* AcBeSi (space group P6₃/mmc): r2SCAN theoretical density 6.52 g/cm^3, formation energy with respect to competing phases -51 meV per atom, cohesive energy 4.49 eV/atom, density of states at the Fermi energy 0.41 per eV per atom
* Ti2SiO6 (space group I4/mmm): PBE volume per atom 9.0 Å3/atom
* Fe₂CoIr (space group Fm-3m): r²SCAN+rVV10 calculated band gap E_g 0.00 eV
* Li₂FeAgAs₂ (space group P-4m2): r2SCAN total magnetic moment per atom 0.00 μB per atom
* hexagonal FeInO3 (space group P63/mmc): r²SCAN+U, by a search for non-collinear orders net magnetisation with non-collinear spins allowed 0.00 μB per formula unit
* TlCoMn2O6 (space group P-31m): r2SCAN maximum magnetic moment on an individual atom 2.52 Bohr magnetons, net magnetization 0.00 T, FM stabilisation energy against the most favourable competing order -14 meV per magnetic atom
* LaTcO3 (space group Pnma): r2SCAN formation enthalpy -2.58 eV/atom
* LuAgF4 (space group P4/nbm): HSE06 calculated band gap E_g 4.64 eV
* ordered Mg₀.₈Cd₀.₂S (space group C2/m): PBE calculated band gap E_g 1.95 eV
* CsPaTe₃ (space group P6₃/mmc): r²SCAN+rVV10 formation enthalpy -1.13 eV/atom
* CsMg₄P₃ (space group R-3m): HSEsol total magnetic moment per atom 0.00 μB per atom
* ordered InAs₀.₂₅P₀.₇₅ (space group I-42m): G₀W₀@r²SCAN minimum direct G0W0 band gap (r2SCAN starting point) 1.10 eV, G₀W₀/r²SCAN gap difference E_g(direct) − E_g(fundamental) 0.00 eV
* Sr2TiO4 (space group P21/c): r²SCANh total magnetic moment per atom 0.00 μB per atom
* RbMnTe₂ (space group I-4m2): PBE theoretical density 4.62 g/cm^3, formation energy with respect to competing phases 130 meV per atom, cohesive energy 2.83 eV/atom, density of states at the Fermi energy 0.42 per eV per atom
* Li2HfV2O5 (space group C2/m): r2SCAN formation enthalpy -2.69 eV/atom
* EuPtN (space group P4₂/mmc): the free ion's multiplets free-ion μ_eff of the f ion at 300 K 7.9 Bohr magnetons
* NaCoTi₂O₆ (space group Cm), no spin: r²SCAN+U volume per atom 12.5 Å3/atom
* Li₇Ir (space group Fm-3m): r2SCAN formation enthalpy 0.02 eV/atom
* Rb3AsTe4 (space group I-43m): r²SCAN+rVV10 volume per atom 40.5 Å3/atom
* TlFe₂OF₅ (space group Immm): r²SCAN+U total magnetic moment per atom 0.00 μB per atom
* SrLa₂ZnO₅ (space group I4/mcm): PBE formation enthalpy -2.76 eV/atom
* YZnSn (space group P6₃/mmc): r2SCAN volume per atom 23.1 Å3/atom
* Ca₂PbCl₆ (space group P-62m): r²SCAN+rVV10 volume per atom 23.4 Å3/atom
* NaAcPd₂ (space group Fm-3m): r2SCAN total magnetic moment per atom 0.00 μB per atom